Relaxed structures from a DFT study of these cases:
- the Cu-O pair (Cu on Ru's site and interstitial O) in Ru (P63/mmc); 96-site supercell
- Cu on Ru's site in Ru (P63/mmc); 96-site supercell
- interstitial O in Ru (P63/mmc); 96-site supercell

They can include metastable forms, forms that only their symmetry keeps from distorting, and reference structures, such as a clean host or a free molecule. Many lattices were held, and may come from another functional. Learned potentials proposed many of the starting structures, and made any amorphous part.

A supercell with Cu in place of Ru and interstitial O (1 Cu, 1 O and 95 Ru atoms), relaxed in r2SCAN:
97
Lattice="10.8325 0 0 -5.4162 9.3812 0 0 0 12.8055" pbc="T T T"
Ru 2.734 1.558 1.088
Ru 5.416 1.557 1.069
Ru 8.098 1.558 1.088
Ru -1.362 3.934 1.088
Ru 1.362 3.934 1.088
Ru 4.06 3.908 1.071
Ru 6.772 3.908 1.071
Ru 0 6.248 1.066
Ru -2.703 6.257 1.069
Ru 2.703 6.257 1.069
Ru 5.416 6.256 1.071
Ru -4.044 8.58 1.088
Ru -1.359 8.602 1.066
Ru 1.359 8.602 1.066
Ru 4.044 8.58 1.088
Cu 0 1.564 1.479
Ru 4.062 0.783 3.209
Ru 6.771 0.783 3.209
Ru 2.704 3.125 3.199
Ru 5.416 3.129 3.204
Ru 8.129 3.125 3.199
Ru -1.355 5.471 3.209
Ru 1.355 5.471 3.209
Ru 4.064 5.472 3.204
Ru 6.769 5.472 3.204
Ru -2.71 7.817 3.209
Ru 0 7.818 3.194
Ru 2.71 7.817 3.209
Ru 5.416 7.822 3.199
Ru 1.401 0.754 3.288
Ru 9.431 0.754 3.288
Ru 0 3.182 3.288
Ru 0 1.564 5.331
Ru 5.416 1.566 5.338
Ru 4.063 3.909 5.334
Ru 6.77 3.909 5.334
Ru -2.71 6.253 5.338
Ru 0 6.254 5.328
Ru 2.71 6.253 5.338
Ru 5.416 6.254 5.334
Ru -1.354 8.6 5.328
Ru 1.354 8.6 5.328
Ru 2.722 1.567 5.356
Ru 8.11 1.567 5.356
Ru -1.364 3.919 5.356
Ru 1.364 3.919 5.356
Ru -4.058 8.585 5.356
Ru 4.058 8.585 5.356
Ru 1.36 0.778 7.469
Ru 4.068 0.779 7.469
Ru 6.764 0.779 7.469
Ru 9.472 0.778 7.469
Ru 0 3.134 7.469
Ru 2.713 3.13 7.455
Ru 5.416 3.129 7.47
Ru 8.12 3.13 7.455
Ru -1.355 5.479 7.469
Ru 1.355 5.479 7.469
Ru 4.064 5.471 7.47
Ru 6.769 5.471 7.47
Ru -2.703 7.814 7.469
Ru 0 7.818 7.462
Ru 2.703 7.814 7.469
Ru 5.416 7.812 7.455
Ru 0 1.564 9.563
Ru 2.728 1.572 9.585
Ru 5.416 1.565 9.6
Ru 8.104 1.572 9.585
Ru -1.372 3.922 9.585
Ru 1.372 3.922 9.585
Ru 4.062 3.908 9.598
Ru 6.771 3.908 9.598
Ru -2.71 6.253 9.6
Ru 0 6.261 9.6
Ru 2.71 6.253 9.6
Ru 5.416 6.255 9.598
Ru -4.06 8.577 9.585
Ru -1.348 8.596 9.6
Ru 1.348 8.596 9.6
Ru 4.06 8.577 9.585
Ru 1.49 0.703 11.637
Ru 9.343 0.703 11.637
Ru 0 3.284 11.637
Ru 4.065 0.786 11.736
Ru 6.768 0.786 11.736
Ru 2.713 3.13 11.748
Ru 5.416 3.126 11.741
Ru 8.12 3.13 11.748
Ru -1.359 5.472 11.736
Ru 1.359 5.472 11.736
Ru 4.061 5.473 11.741
Ru 6.771 5.473 11.741
Ru -2.711 7.813 11.736
Ru 0 7.818 11.738
Ru 2.711 7.813 11.736
Ru 5.416 7.812 11.748
O 0 1.564 12.489

A supercell with Cu in place of Ru and interstitial O (1 Cu, 1 O and 95 Ru atoms), relaxed in r2SCAN:
97
Lattice="10.8325 0 0 -5.4162 9.3812 0 0 0 12.8055" pbc="T T T"
O 1.25 0.842 0.53
Ru 5.43 1.551 1.066
Ru 8.077 1.566 1.07
Cu -0.274 1.722 1.13
Ru -1.38 3.948 1.07
Ru 1.363 3.928 1.067
Ru 4.052 3.912 1.072
Ru 6.768 3.91 1.065
Ru -2.69 6.249 1.066
Ru -0.005 6.254 1.068
Ru 2.708 6.254 1.066
Ru 5.408 6.262 1.072
Ru -1.347 8.595 1.074
Ru 1.352 8.604 1.068
Ru 4.05 8.582 1.067
Ru 2.853 1.651 1.193
Ru -4.066 8.43 1.193
Ru 4.096 0.773 3.232
Ru 6.773 0.781 3.208
Ru 9.47 0.776 3.24
Ru 0.001 3.138 3.24
Ru 5.425 3.128 3.21
Ru 8.122 3.128 3.199
Ru 2.706 3.151 3.233
Ru -1.352 5.47 3.208
Ru 1.357 5.475 3.21
Ru 4.064 5.471 3.21
Ru 6.773 5.464 3.21
Ru -2.684 7.792 3.232
Ru 0 7.818 3.214
Ru 2.707 7.814 3.21
Ru 5.394 7.808 3.233
Ru 1.357 0.78 3.255
Ru -0.004 1.566 5.323
Ru 2.715 1.563 5.338
Ru 5.425 1.566 5.344
Ru 8.117 1.564 5.34
Ru -1.358 3.915 5.34
Ru 1.352 3.916 5.335
Ru 4.067 3.912 5.339
Ru 6.775 3.906 5.34
Ru -2.706 6.245 5.344
Ru 5.416 6.248 5.339
Ru 0.001 6.252 5.336
Ru 2.709 6.254 5.341
Ru -4.058 8.594 5.338
Ru -1.347 8.595 5.348
Ru 1.356 8.6 5.336
Ru 4.055 8.598 5.335
Ru 1.352 0.783 7.46
Ru 4.072 0.779 7.467
Ru 6.771 0.783 7.472
Ru 9.468 0.778 7.464
Ru -0.002 3.138 7.464
Ru 2.706 3.136 7.455
Ru 5.416 3.129 7.479
Ru 8.123 3.128 7.475
Ru -1.355 5.471 7.472
Ru 1.353 5.474 7.469
Ru 4.061 5.473 7.47
Ru 6.769 5.471 7.479
Ru -2.701 7.811 7.467
Ru 0.003 7.816 7.47
Ru 2.706 7.818 7.469
Ru 5.407 7.815 7.455
Ru -0.043 1.589 9.544
Ru 2.749 1.591 9.546
Ru -4.065 8.55 9.546
Ru 5.414 1.563 9.602
Ru 8.118 1.563 9.606
Ru -1.357 3.915 9.606
Ru 1.352 3.918 9.599
Ru 4.054 3.913 9.601
Ru 6.77 3.909 9.614
Ru -2.709 6.257 9.602
Ru -0.002 6.256 9.61
Ru 2.706 6.256 9.605
Ru 5.409 6.259 9.601
Ru -1.351 8.598 9.599
Ru 1.351 8.601 9.61
Ru 4.053 8.597 9.599
Ru 1.347 0.786 11.434
Ru 4.063 0.789 11.723
Ru 6.763 0.785 11.735
Ru 9.47 0.794 11.704
Ru -0.015 3.128 11.704
Ru 2.708 3.132 11.725
Ru 5.408 3.127 11.739
Ru 8.122 3.128 11.742
Ru -1.361 5.477 11.735
Ru 1.352 5.474 11.737
Ru 4.063 5.472 11.739
Ru 6.766 5.479 11.739
Ru -2.714 7.814 11.723
Ru -0.005 7.821 11.738
Ru 2.705 7.819 11.737
Ru 5.412 7.816 11.725

A supercell with Cu in place of Ru and interstitial O (1 Cu, 1 O and 95 Ru atoms), relaxed in r2SCAN:
97
Lattice="10.8325 0 0 -5.4162 9.3812 0 0 0 12.8055" pbc="T T T"
Cu 0 1.564 1.115
Ru 2.748 1.579 1.101
Ru 5.416 1.561 1.071
Ru 8.084 1.579 1.101
Ru -1.388 3.936 1.101
Ru 1.388 3.936 1.101
Ru 4.063 3.909 1.077
Ru 6.769 3.909 1.077
Ru -2.706 6.255 1.071
Ru 0 6.263 1.075
Ru 2.706 6.255 1.071
Ru 5.416 6.253 1.077
Ru -4.056 8.557 1.101
Ru -1.346 8.595 1.075
Ru 1.346 8.595 1.075
Ru 4.056 8.557 1.101
Ru 1.352 0.783 3.219
Ru 4.073 0.778 3.208
Ru 6.76 0.778 3.208
Ru 9.48 0.783 3.219
Ru 0 3.125 3.219
Ru 2.713 3.13 3.204
Ru 5.416 3.127 3.205
Ru 8.119 3.13 3.204
Ru -1.356 5.484 3.208
Ru 1.356 5.484 3.208
Ru 4.062 5.472 3.205
Ru 6.77 5.472 3.205
Ru -2.699 7.81 3.208
Ru 0 7.818 3.212
Ru 2.699 7.81 3.208
Ru 5.416 7.812 3.204
Ru 0 1.564 5.32
Ru 2.724 1.568 5.32
Ru 5.416 1.564 5.34
Ru 8.109 1.568 5.32
Ru -1.366 3.92 5.32
Ru 1.366 3.92 5.32
Ru 4.063 3.909 5.332
Ru 6.77 3.909 5.332
Ru -2.709 6.254 5.34
Ru 0 6.257 5.344
Ru 2.709 6.254 5.34
Ru 5.416 6.253 5.332
Ru -4.058 8.584 5.32
Ru -1.352 8.598 5.344
Ru 1.352 8.598 5.344
Ru 4.058 8.584 5.32
Ru 1.418 0.745 7.387
Ru 9.415 0.745 7.387
Ru 0 3.2 7.387
Ru 4.062 0.785 7.468
Ru 6.77 0.785 7.468
Ru 2.713 3.13 7.46
Ru 5.416 3.129 7.475
Ru 8.119 3.13 7.46
Ru -1.357 5.471 7.468
Ru 1.357 5.471 7.468
Ru 4.064 5.471 7.475
Ru 6.769 5.471 7.475
Ru -2.711 7.816 7.468
Ru 0 7.818 7.482
Ru 2.711 7.816 7.468
Ru 5.416 7.812 7.46
Ru 0 1.564 9.219
Ru 2.714 1.556 9.584
Ru 5.416 1.561 9.605
Ru 8.118 1.556 9.584
Ru -1.351 3.918 9.584
Ru 1.351 3.918 9.584
Ru 4.057 3.906 9.609
Ru 6.776 3.906 9.609
Ru 0 6.248 9.611
Ru -2.706 6.255 9.605
Ru 2.706 6.255 9.605
Ru 5.416 6.26 9.609
Ru -4.053 8.598 9.584
Ru -1.36 8.603 9.611
Ru 1.36 8.603 9.611
Ru 4.053 8.598 9.584
O 0 1.564 11.091
Ru 4.065 0.789 11.74
Ru 6.768 0.789 11.74
Ru 2.715 3.131 11.75
Ru 5.416 3.125 11.736
Ru 8.117 3.131 11.75
Ru -1.362 5.471 11.74
Ru 1.362 5.471 11.74
Ru 4.06 5.473 11.736
Ru 6.772 5.473 11.736
Ru -2.713 7.812 11.74
Ru 0 7.818 11.734
Ru 2.713 7.812 11.74
Ru 5.416 7.809 11.75
Ru 1.501 0.697 11.871
Ru 9.331 0.697 11.871
Ru 0 3.297 11.871

A supercell with Cu in place of Ru and interstitial O (1 Cu, 1 O and 95 Ru atoms), relaxed in r2SCAN:
97
Lattice="10.8325 0 0 -5.4162 9.3812 0 0 0 12.8055" pbc="T T T"
Cu -0.001 1.559 1.077
Ru 2.709 1.567 1.064
Ru 5.419 1.564 1.065
Ru 8.099 1.554 1.089
Ru 1.375 3.916 1.093
Ru 4.065 3.903 1.066
Ru 6.772 3.9 1.09
Ru -2.709 6.269 1.09
Ru -0.002 6.262 1.088
Ru 2.702 6.254 1.064
Ru 5.421 6.253 1.065
Ru -4.055 8.593 1.064
Ru -1.354 8.595 1.064
Ru 1.351 8.601 1.064
Ru 4.061 8.598 1.064
Ru -1.333 3.901 1.45
Ru 1.342 0.788 3.214
Ru 4.063 0.783 3.191
Ru 6.767 0.779 3.207
Ru 9.487 0.781 3.221
Ru 2.71 3.127 3.2
Ru 5.418 3.13 3.205
Ru 1.363 5.48 3.212
Ru 4.063 5.474 3.199
Ru 6.763 5.476 3.211
Ru -2.711 7.817 3.204
Ru 0.001 7.816 3.203
Ru 2.709 7.815 3.196
Ru 5.415 7.819 3.191
Ru 0.07 3.087 3.292
Ru 8.064 3.088 3.275
Ru -1.359 5.544 3.279
Ru 0.001 1.55 5.348
Ru 8.119 1.549 5.346
Ru 2.709 1.561 5.329
Ru 5.413 1.563 5.33
Ru -1.355 3.909 5.342
Ru 1.367 3.918 5.348
Ru 4.059 3.909 5.334
Ru 6.76 3.912 5.347
Ru -2.72 6.265 5.349
Ru 0.009 6.263 5.342
Ru 2.711 6.256 5.339
Ru 5.413 6.259 5.334
Ru -4.061 8.601 5.331
Ru -1.356 8.603 5.324
Ru 1.354 8.598 5.332
Ru 4.058 8.597 5.331
Ru 1.36 0.778 7.466
Ru 4.06 0.783 7.462
Ru 6.763 0.777 7.465
Ru 9.476 0.774 7.462
Ru 0.005 3.124 7.469
Ru 2.714 3.123 7.464
Ru 5.409 3.125 7.464
Ru 8.122 3.122 7.466
Ru -1.354 5.479 7.467
Ru 1.361 5.476 7.462
Ru 4.062 5.475 7.469
Ru 6.763 5.477 7.462
Ru -2.711 7.827 7.464
Ru 0 7.826 7.463
Ru 2.709 7.818 7.468
Ru 5.415 7.821 7.466
Ru 0.001 1.535 9.574
Ru 8.118 1.534 9.573
Ru 2.716 1.558 9.6
Ru 5.407 1.56 9.593
Ru -1.354 3.908 9.57
Ru 1.376 3.918 9.582
Ru 4.059 3.907 9.601
Ru 6.746 3.918 9.572
Ru -2.733 6.273 9.568
Ru 0.021 6.272 9.57
Ru 2.708 6.255 9.593
Ru 5.415 6.259 9.597
Ru -4.059 8.598 9.603
Ru -1.355 8.609 9.598
Ru 1.354 8.599 9.601
Ru 4.059 8.595 9.598
Ru 0.168 3.032 11.62
Ru 7.967 3.03 11.619
Ru -1.356 5.657 11.613
Ru 1.345 0.776 11.719
Ru 4.066 0.782 11.741
Ru 6.771 0.776 11.732
Ru 9.48 0.774 11.712
Ru 2.713 3.136 11.743
Ru 5.416 3.134 11.733
Ru 1.361 5.477 11.731
Ru 4.063 5.469 11.737
Ru 6.766 5.475 11.731
Ru -2.716 7.816 11.736
Ru 0.008 7.814 11.733
Ru 2.706 7.817 11.739
Ru 5.42 7.819 11.745
O -1.349 3.908 12.38

A supercell with Cu in place of Ru and interstitial O (1 Cu, 1 O and 95 Ru atoms), relaxed in r2SCAN:
97
Lattice="10.8325 0 0 -5.4162 9.3812 0 0 0 12.8055" pbc="T T T"
Ru 2.741 1.583 1.042
Ru 8.091 1.583 1.042
Cu 0 1.747 0.959
Ru 5.416 6.218 1.038
Ru -3.926 8.539 1.017
Ru 3.926 8.539 1.017
Ru 5.416 1.552 1.069
Ru -1.362 3.928 1.06
Ru 1.362 3.928 1.06
Ru 4.055 3.912 1.071
Ru 6.777 3.912 1.071
Ru -2.701 6.252 1.065
Ru 0 6.255 1.065
Ru 2.701 6.252 1.065
Ru -1.363 8.592 1.064
Ru 1.363 8.592 1.064
O 0 0.03 2.098
Ru 4.052 0.787 3.207
Ru 6.78 0.787 3.207
Ru 0 3.131 3.216
Ru 2.707 3.112 3.198
Ru 5.416 3.129 3.206
Ru 8.126 3.112 3.198
Ru -1.359 5.467 3.201
Ru 1.359 5.467 3.201
Ru 4.072 5.482 3.207
Ru 6.76 5.482 3.207
Ru 5.416 7.7 3.225
Ru -2.672 7.795 3.228
Ru 0 7.827 3.203
Ru 2.672 7.795 3.228
Ru 1.483 0.854 3.263
Ru 9.35 0.854 3.263
Ru 0 1.567 5.348
Ru 5.416 1.566 5.341
Ru -1.355 3.911 5.334
Ru 1.355 3.911 5.334
Ru 4.059 3.911 5.338
Ru 6.773 3.911 5.338
Ru -2.705 6.251 5.346
Ru 0 6.254 5.325
Ru 2.705 6.251 5.346
Ru -4.057 8.597 5.346
Ru -1.348 8.599 5.343
Ru 1.349 8.599 5.343
Ru 4.057 8.597 5.346
Ru 2.722 1.574 5.361
Ru 8.11 1.574 5.361
Ru 5.416 6.249 5.357
Ru 1.356 0.782 7.471
Ru 4.067 0.785 7.473
Ru 6.766 0.785 7.473
Ru 9.477 0.782 7.471
Ru 0 3.131 7.465
Ru 2.708 3.134 7.479
Ru 5.416 3.13 7.469
Ru 8.124 3.134 7.479
Ru -1.35 5.474 7.467
Ru 1.35 5.474 7.467
Ru 4.061 5.47 7.475
Ru 6.771 5.47 7.475
Ru -2.705 7.818 7.471
Ru 0 7.816 7.471
Ru 2.705 7.818 7.471
Ru 5.416 7.822 7.471
Ru 0 1.563 9.61
Ru 2.711 1.564 9.606
Ru 5.416 1.569 9.603
Ru 8.121 1.564 9.606
Ru -1.357 3.918 9.596
Ru 1.357 3.918 9.596
Ru 4.063 3.907 9.608
Ru 6.769 3.907 9.608
Ru -2.705 6.252 9.599
Ru 0 6.256 9.604
Ru 2.705 6.252 9.599
Ru 5.416 6.258 9.608
Ru -4.06 8.601 9.603
Ru -1.35 8.602 9.603
Ru 1.35 8.602 9.603
Ru 4.06 8.601 9.603
Ru 1.355 0.789 11.717
Ru 4.068 0.784 11.73
Ru 6.765 0.784 11.73
Ru 9.478 0.789 11.717
Ru 0 3.144 11.685
Ru 2.707 3.132 11.74
Ru 5.416 3.127 11.744
Ru 8.125 3.132 11.74
Ru -1.354 5.477 11.73
Ru 1.354 5.477 11.73
Ru 4.06 5.467 11.73
Ru 6.772 5.467 11.73
Ru -2.697 7.81 11.717
Ru 0 7.819 11.734
Ru 2.697 7.81 11.717
Ru 5.416 7.824 11.731

A supercell with Cu in place of Ru and interstitial O (1 Cu, 1 O and 95 Ru atoms), relaxed in r2SCAN:
97
Lattice="10.8325 0 0 -5.4162 9.3812 0 0 0 12.8055" pbc="T T T"
Cu -0.005 1.523 1.122
Ru 8.112 1.532 1.104
Ru 2.719 1.566 1.071
Ru 5.405 1.559 1.077
Ru -1.356 3.91 1.102
Ru 1.389 3.931 1.109
Ru 4.065 3.91 1.073
Ru 6.745 3.919 1.102
Ru -2.732 6.278 1.098
Ru 0.024 6.271 1.099
Ru 2.71 6.259 1.075
Ru 5.417 6.257 1.075
Ru -4.061 8.598 1.068
Ru -1.354 8.609 1.075
Ru 1.351 8.597 1.071
Ru 4.054 8.588 1.075
Ru 1.355 0.783 3.222
Ru 4.061 0.783 3.207
Ru 6.758 0.777 3.205
Ru 9.486 0.779 3.218
Ru 0.006 3.117 3.218
Ru 2.717 3.124 3.204
Ru 5.408 3.125 3.21
Ru 8.119 3.126 3.198
Ru -1.355 5.482 3.203
Ru 1.363 5.483 3.212
Ru 4.062 5.475 3.207
Ru 6.764 5.478 3.212
Ru -2.711 7.826 3.205
Ru -0.001 7.825 3.208
Ru 2.705 7.815 3.203
Ru 5.415 7.821 3.196
Ru 8.119 1.548 5.319
Ru 0.001 1.551 5.316
Ru 2.71 1.562 5.34
Ru 5.413 1.563 5.346
Ru -1.353 3.911 5.321
Ru 1.366 3.918 5.325
Ru 4.058 3.909 5.336
Ru 6.759 3.913 5.323
Ru -2.719 6.264 5.326
Ru 0.009 6.262 5.324
Ru 2.711 6.256 5.339
Ru 5.413 6.26 5.333
Ru -4.061 8.6 5.333
Ru -1.356 8.602 5.341
Ru 1.354 8.6 5.333
Ru 4.057 8.596 5.331
Ru 0.059 3.092 7.392
Ru 8.068 3.093 7.39
Ru -1.354 5.536 7.394
Ru 1.352 0.78 7.47
Ru 4.06 0.782 7.479
Ru 6.773 0.78 7.467
Ru 9.476 0.773 7.459
Ru 2.704 3.128 7.472
Ru 5.416 3.128 7.468
Ru 1.361 5.473 7.463
Ru 4.062 5.474 7.476
Ru 6.763 5.477 7.46
Ru -2.711 7.818 7.465
Ru 0.001 7.818 7.467
Ru 2.709 7.816 7.474
Ru 5.414 7.82 7.47
Ru -1.351 3.906 9.239
Ru 0.006 1.559 9.58
Ru 2.703 1.561 9.612
Ru 5.421 1.565 9.604
Ru 8.115 1.561 9.589
Ru 1.35 3.9 9.609
Ru 4.062 3.903 9.607
Ru 6.767 3.899 9.581
Ru -2.706 6.262 9.58
Ru -0.003 6.26 9.584
Ru 2.705 6.25 9.605
Ru 5.42 6.256 9.607
Ru -4.058 8.596 9.605
Ru -1.355 8.594 9.609
Ru 1.35 8.6 9.607
Ru 4.058 8.601 9.609
O -1.329 3.885 11.119
Ru 1.343 0.776 11.73
Ru 4.067 0.78 11.735
Ru 6.773 0.776 11.744
Ru 9.481 0.774 11.721
Ru 2.724 3.139 11.745
Ru 5.419 3.133 11.74
Ru 1.361 5.481 11.744
Ru 4.066 5.468 11.735
Ru 6.767 5.473 11.74
Ru -2.716 7.815 11.741
Ru 0.007 7.812 11.74
Ru 2.705 7.814 11.736
Ru 5.418 7.821 11.743
Ru 0.189 3.01 11.888
Ru 7.968 3.031 11.871
Ru -1.353 5.65 11.86
